Calculated properties

[ωB97M-V//ωB97X-D3(BJ)] gas-phase dissociative electron attachment e⁻ + GeMe3(SiMe3) → GeMe2(SiMe3)⁻ + CH3 (remark: not checked against measurements): thermochemical onset at 0 K = 1.91 eV
[r2SCAN ΔSCF on r2SCAN+rVV10 geometries] pristine (0001) facet of hexagonal-phase La2O3, surface O atom (bonded to H and 3 La; donating an H bond to O; 0.4 Å above the adsorbate-free surface's top heavy atom) beside reacted MeOH (split into CH3O (on La) and H (on La and O)), adsorbed at an areal density of 0.83/nm² (remark: its lab check passed, but had no case like this; the substrate's O line converged slowly; other products may be lower; a little less sure, as it converged slowly): binding energy offset of the oxygen 1s photoemission peak from the substrate's own peak = 2.15 eV, core-hole screening contribution to the O 1s BE shift relative to the substrate signal = 1.09 eV
[transition-state theory on rev-vdW-DF2//r2SCAN+rVV10] otherwise clean In0.25Ga0.75N(10-10), reaction Mg(C5H5)2(g) + NH2* → NH(MgC5H5)* + C5H6(g) (exchange with a surface group; the two bonds swap partners) at a surface Ga atom, a neighbouring N bears H, 1.39 nm² cell (remark: not checked against measurements; a higher saddle may lie on the way; a lower path may exist; crowded by its periodic images; one random arrangement of the alloy; the products lie above the transition state; the saddle covers only a later part of the step): base-10 logarithm of the rate constant (s⁻¹) at 700 °C, with the start of the path as the reference state = 5.4, base-10 logarithm of the rate constant (s⁻¹) at 900 °C, with the start of the path as the reference state = 6.7, base-10 logarithm of the rate constant (s⁻¹) at 1100 °C, with the start of the path as the reference state = 7.7
[transition-state theory on rev-vdW-DF2//r2SCAN+rVV10] bare tungsten(110), acetone adsorbed, cell footprint 1.13 nm² (remark: this method missed its lab check on desorption; the adsorbed molecule has a nearly broken bond): molecular desorption activation energy from the local Arrhenius slope at 250 °C = 1.90 eV, log10 k_des (k_des in s⁻¹) for desorption of the intact molecule at 150 °C = -3.9, log10 k_des (k_des in s⁻¹) for desorption of the intact molecule at 250 °C = 0.5, log10 k_des (k_des in s⁻¹) for desorption of the intact molecule at 350 °C = 3.4, log10 k_des (k_des in s⁻¹) for desorption of the intact molecule at 450 °C = 5.5
[LAK on r2SCAN geometries] amorphous In-Zn oxide (In:Zn = 5:1), Zn atom (neighbours O at 1.92, 1.93 and 1.95 Å; nearest metal In at 2.92 Å; 2.06 Å from the defect) at an O vacancy (charge +1; the missing O was bonded to 1 In and 2 Zn; nearest metals In at 1.7 Å, Zn at 2.1 Å, Zn at 2.7 Å, In at 3.6 Å and In at 3.6 Å) (remark: not checked against measurements; a learned potential made the glass; the isotropic part lacks core polarization; this form is never the stable one in HSE06): contact hyperfine coupling to the Zn-67 nucleus = 22.5 MHz, smallest-magnitude principal component of the zinc-67 hyperfine interaction = 13.1 MHz, ⁶⁷Zn hyperfine tensor eigenvalue of second-largest magnitude = 17.3 MHz, ⁶⁷Zn hyperfine tensor eigenvalue of greatest magnitude = 37.0 MHz
[PBE0-D3(BJ)/SMD//B3LYP-D4 with no outer waters] aqueous conversion of [MoO2(C2H2O4)(C2O4)(OH)]⁻ (distorted octahedral, singlet, ligand bound by 3 carboxyl O, protonated at carboxyl O ×2) to [MoO2(C2HO4)(C2O4)(H2O)]⁻ (octahedral, singlet, ligand bound by 3 carboxyl O, protonated at carboxyl O), balanced by liquid water; ligand, in any protonation state: oxalate (remark: not checked against measurements): ΔG°(25 °C) = 7.3 kJ/mol
[HSE06 hybrid DFT] an adatom of I on free-standing monolayer 2H-WSe2 (remark: not checked against measurements): charge-neutral formation energy relative to the elemental solid of I = 0.79 eV
[r2SCAN meta-GGA] amorphous In-Ga-Zn oxide (In:Ga:Zn = 3:1:2), In atom (bonded to 5 O at 2.10 to 2.20 Å), defect-free, quenched sample 4 (remark: such values missed their lab check, which had only other elements; a learned potential made the glass; the sign means little, as η is near 1): ¹¹⁵In NMR quadrupolar coupling parameter C_Q = -148 MHz, quadrupolar asymmetry parameter ηQ = 0.96
[DFT (PBEsol)] TiO2 in the rutile structure with Si occupying 1 of the Ti sites in 8 formula units, (110)-oriented film under -2% biaxial strain, space group C2/m, axes of the ideal rutile cell with a ≤ b, single domain, 0 K, constant strain (remark: the same calculation in r2SCAN+rVV10 missed its lab check; for one orientation of the dopants; undoped rutile TiO2 comes out much too soft): effective out-of-plane k value over ±1 MV/cm = 64.4, induced out-of-plane polarisation at a field of 1 MV/cm = 5.61 μC/cm², ESD (1 MV/cm, field normal to film) = 2.80 J/cm³
[LAK ΔSCF on r2SCAN geometries] TiN(001)/m-HfO2(010)/TiN(001) stack with 3.7 extra O atoms per nm², Hf atom (bonded to 5 O at 1.94 to 2.14 Å; 2.0 Å from the defect's centre; 3.2 Å into the monoclinic HfO2(010) from the electrode's outer plane) at an O vacancy (2.0 Å into the monoclinic HfO2(010) from the electrode's outer plane) in a stack (remark: atoms' shifts narrowly missed their lab check; one small model of the interface; includes a wider rearrangement of the stack; atoms move off their sites; the defect has rebonded away from its first site; a final state screened by an electron from the metal, up to 1 eV under the poorly screened one; the oxide's binding energies are probably too high): EB^F(Hf 4f, solid) − EB^V(Hf 4f, HfF4 gas) = -8.39 eV
[r2SCAN meta-GGA] amorphous In-Ga oxide (In:Ga = 1:1), In atom (neighbours O at 2.09, 2.11, 2.11, 2.19 and 2.34 Å; nearest metal In at 3.05 Å; 2.17 Å from the defect) at an O vacancy (charge +1; the missing O was bonded to 2 In and 1 Ga; nearest metals Ga at 2.0 Å, In at 2.1 Å, In at 2.2 Å, Ga at 3.7 Å and In at 3.7 Å) (remark: not checked against measurements; a learned potential made the glass; this method's Ga and In couplings were 30 to 70% too small in two measured radicals; the isotropic part lacks core polarization; this form is never the stable one in HSE06): Fermi contact term for ¹¹⁵In = 523 MHz, A_min(¹¹⁵In) (hyperfine principal value of smallest magnitude) = 503 MHz, second-strongest principal hyperfine coupling to the indium-115 nucleus = 503 MHz, strongest principal hyperfine coupling to the indium-115 nucleus = 565 MHz
[r2SCAN-D4//ωB97X-D3(BJ)] gas-phase DEA channel Nb(SH)2 + e⁻ → Nb(SH)⁻ + SH (remark: not checked against measurements; a ground state's spin is unsure): thermochemical onset at 0 K = 2.95 eV
[transition-state theory on rev-vdW-DF2//r2SCAN+rVV10] bare ruthenium(0001), bis(cyclopentadienyl)ruthenium adsorbed on a full inhibitor layer of (dimethylamino)trimethylsilane (bound by SiMe3(NMe2) → SiC5H14N* + ½ H2; 1.9 per nm²), less one molecule per cell,, 10 Pa gas pressure, 1.57 nm² cell (remark: not checked against measurements; with estimated vibrations): log10 θeq of the intact molecule at 250 °C, neglecting reactions = -5.0
[PBE0-D3(BJ)//ωB97X-D3(BJ)] electron-impact fragmentation of MgH(OH) gas into the positive ion MgH⁺ and the negative ion OH⁻ (remark: not checked against measurements): thermochemical onset at 0 K = 9.97 eV
[r2SCAN+rVV10] α-cristobalite SiO2(101) with 4.9 Cl per nm², surface Si atom (bonded to 3 O and Cl; 1.9 Å below the surface's top heavy atom; one of 4 alike): min. Si-O bond distance = 1.61 angstrom, Si-O bond length (max) = 1.62 angstrom, bond distance R(Si–Cl) = 2.02 angstrom
[r2SCAN+rVV10] Cu(100) with 25% of its top-layer atoms replaced by Ag (remark: the added element's arrangement is assumed): electron work function = 4.53 eV
[HSE06 hybrid DFT] diamond cubic Si [Fd-3m], Ge migration by the interstitial mechanism, path: the lowest for long-range travel, charge 0: diffusion barrier = 0.56 eV
[rev-vdW-DF2] Ta(NH2)Cl3/ε-TaN(10-11) (N-terminated surface) (remark: some starts fell apart, so it may be short-lived): length of the longest N-H bond within the adsorbed species = 1.03 angstrom
[HSE06 + Boltzmann transport with a constant mean free path] Sc3Ni2Si3 [Cmcm], r²SCAN geometry, a < b < c setting (remark: the same calculation in r2SCAN missed its lab check): 295 K ordinary Hall coeff. (low field, B along a, − for electrons, + for holes) = -5.86 ×10⁻¹⁰ m³/C, ordinary RH at 295 K (H ∥ b, low-field limit, negative if electron-like) = 7.09 ×10⁻¹⁰ m³/C, RH (ordinary, B → 0, B ∥ c, T = 295 K, negative if electron-like) = 8.63 ×10⁻¹⁰ m³/C, orientationally averaged weak-field ordinary Hall coefficient at 295 K = 3.29 ×10⁻¹⁰ m³/C
[ωB97M-V/SMD//B3LYP-D4 with no outer waters] [Hf(C2O4)2(H2O)4] dissolved in water, square antiprismatic, singlet, ligand bound by 4 carboxyl O; ligand, in any protonation state: oxalate: smallest Wiberg bond index for carboxy O atoms bound to Hf = 0.48, highest Hf–O(carboxyl) Wiberg bond order = 0.53, smallest Hf–O(water) Wiberg bond index (WBI) = 0.35, WBI_max(Hf–OH₂) = 0.36
[harmonic transition-state theory on r2SCAN+rVV10//rev-vdW-DF2] CH3N(C)CH2CH2N(C)CH3(ads) → CH3N(C)CH2CH2N(C)CH2(ads) + H(ads) on CoAl(110) with mixed Al/Co termination (remark: the same calculation in rev-vdW-DF2 missed its lab check on barriers; the slab's lower magnetic state isn't used): log10 of the forward rate coefficient in s⁻¹ at 200 °C = 1.1, log10 of the forward rate coefficient in s⁻¹ at 300 °C = 3.1, log10 of the forward rate coefficient in s⁻¹ at 400 °C = 4.6, log10 of the reverse rate constant in s⁻¹ at 300 °C, per site at unit coverages = 4.4
[DFT (PBEsol)] an N vacancy in a stack of amorphous ZrO2 between TiN(001) electrodes, 4.2 Å inside the electrode from interface 1, at a site bonded to 6 Ti, 8.6×10¹³ per cm² (remark: one site in one model; the oxide holds a little charge at the Fermi level; only its sign was checked against measurements): ΔΦB,n (> 0 when the effective work function increases) = -0.02 eV
[r2SCAN meta-GGA] diamond (carbon), Li_i center, at the lowest point of the migration energy curve (remark: this method missed its lab check): elastic dipole P at charge +1, Fermi level at the valence band maximum, with Pij = P δij (positive for expansion of the host) = 15.6 eV
[r2SCAN-D4//ωB97X-D3(BJ)] the gas-phase dissociative ionization e⁻ + Te(OH)(OMe) → Te(OMe)⁺ + OH + 2 e⁻ (remark: not checked against measurements): thermochemical onset at 0 K = 11.01 eV
[r2SCAN meta-GGA] amorphous In-Zn oxide (In:Zn = 1:1), In atom (bonded to 6 O; 3.76 Å from the defect) at an O vacancy holding two H (charge 0; as two H on metals; the missing O was bonded to 2 In and 1 Zn; nearest metals Zn at 1.9 Å, In at 2.0 Å, In at 2.1 Å, In at 3.1 Å and In at 3.4 Å) (remark: such values missed their lab check, which had only other elements; a learned potential made the glass; includes a lasting rearrangement of the glass): ¹¹⁵In NMR quadrupolar coupling parameter C_Q = 151 MHz, quadrupolar asymmetry parameter ηQ = 0.44
[DFT (PBEsol)] nickel monosilicide [Pnma], random distribution of Pt on the Ni sublattice, 3.1 defects per 100 lattice sites, i.e. 6% of the Ni sublattice: atomic RMSD from ideal lattice sites = 0.05 angstrom, largest principal strain against the perfect crystal at equal volume (in any cell, uncertain by up to 2 points) = 1.3 %
[rev-vdW-DF2] CH2CHC adsorbed on Si-terminated hexagonal MoSi2(10-11): Bader charge on the adsorbate (net) = -1.94 e, ΔΦ_ads at an area of 1.07 nm² per adsorbate = -0.51 eV, top harmonic vibrational frequency of the adsorbed species = 3006 1/cm
[detailed balance with unit sticking on rev-vdW-DF2] HCl(ads) on Ni(111) (remark: this method missed its lab check on binding energies): log₁₀ of the desorption rate coefficient in s⁻¹ at 200 °C = 11.3, log₁₀ of the desorption rate coefficient in s⁻¹ at 300 °C = 11.6, log₁₀ of the desorption rate coefficient in s⁻¹ at 400 °C = 11.8
[DFT-LDA] rock-salt MgO, (111) film at +2% biaxial strain, space group R-3m, pseudocubic axes a ≤ b ≤ c (remark: the same calculation in r2SCAN+rVV10 missed its lab check; r2SCAN+rVV10 missed a lab check of how strain shifts anatase's soft mode): a-axis soft-mode frequency = 381 1/cm, soft TO mode frequency for E ∥ b = 381 1/cm, soft-mode frequency along the c axis = 381 1/cm, fractional soft-mode contribution to ε_ion along a = 0.33, soft-mode fraction of the ionic dielectric tensor component ε_ion,bb = 0.33, soft-mode share of the c-axis lattice permittivity = 0.33
[PBEsol + Landauer transport] fcc Cu(001) / Al-terminated L12 Al3Sc(001) junction, bottom-to-top order, 13:5 surface-cell match, maximum strain 0.1%, 15° twist between close-packed rows of successive crystals (remark: the same calculation in r2SCAN missed its lab check on sharp joins of pure metals; an idealized interface): Sharvin-corrected specific resistance = 1.69 fΩ m², R̄ (incident from bottom Cu) = 69.9 %, mean reflection probability, electrons incident from upper Al3Sc = 42.7 %, Landauer conductance per unit area = 0.3324 ×10¹⁵ S/m²
[ωB97X-D3(BJ)] product complex (PC) for the silylation NbF5(g) + SiHCl3(g) → Nb(SiCl3)F4(g) + HF(g), 2S+1 = 1: S − S(separated reactants) at 298 K and 1 bar = -143.9 J/(mol K), Hirshfeld partial charge summed over the first reactant's atoms = -0.09 e
[r2SCAN on r2SCAN+rVV10 geometries] hydroxylated monoclinic HfO2(-111), with 2.3 terminal OH and 2.3 bridging OH per nm², C atom (bonded to 2 F and 2 C; one of 4 alike) of intact adsorbed octafluorocyclobutane, coverage 0.76 per nm²: Bader effective charge of carbon in the ground state = 1.31 e, q_Bader(C) with the core hole (hole charge included) = 0.41 e, adsorbate's uptake of Bader electrons in response to core ionisation (overstates the charge transfer) = 0.07, full span of initial-state C 1s XPS shifts within the set of like atoms (highest − lowest) = 0.23 eV